Task: estimate the PET-MAD-S 1.6 (machine-learned potential) result for CsY2TlSe4 (P-6m2) (+1% uniaxial strain along [0001], other dimensions held).
Answer: strain-induced change in total energy 0.668 meV atom⁻¹ and uniaxial normal stress (compression negative) 0.683 GPa

Q: What does HSE06 give for rutile germanium dioxide (#136) (strained +4.5% in shear between [001] and [110])?
A: The strain-induced change in total energy is 9.294 meV atom⁻¹ and the shear stress is 7.130 GPa.

Task: estimate the rVV10 result for SnGeTe3 (#162).
Answer: volume 33.0 Å^3/atom

Task: estimate the HSE06+BSE result for NaRb2TlF6 (#148) ((0001) plane strained biaxially by -0.75%).
Answer: binding energy of the first direct exciton 2.035 eV, lowest bright exciton energy 4.091 eV and refractive index at λ = 589 nm from the Bethe–Salpeter equation 1.603